First-principles data

crystal & space group & method & result \\
\hline
Fe₅Sn & Cmmm & r²SCAN & partial DOS of Fe 3d states at E_F per eV and Fe atom 0.67; partial DOS of Sn 5s states at E_F per eV and Sn atom 0.043; partial DOS of Sn 5p states at E_F per eV and Sn atom 0.25 \\
Sc₂PtAu₆ & C2/m & r²SCAN & partial DOS of Sc 3d states at E_F per eV and Sc atom 0.57; partial DOS of Pt 5d states at E_F per eV and Pt atom 0.23; partial DOS of Au 5d states at E_F per eV and Au atom 0.073 \\
Y₂RuGa₆ & P3̄m1 & r²SCAN & partial DOS of Y 4d states at E_F per eV and Y atom 0.75; partial DOS of Ru 4d states at E_F per eV and Ru atom 1.61; partial DOS of Ga 4s states at E_F per eV and Ga atom 0.064; partial DOS of Ga 4p states at E_F per eV and Ga atom 0.35 \\
Ca₂Pd & I4/mcm & r²SCAN & partial DOS of Ca 3d states at E_F per eV and Ca atom 0.46; partial DOS of Pd 4d states at E_F per eV and Pd atom 0.094 \\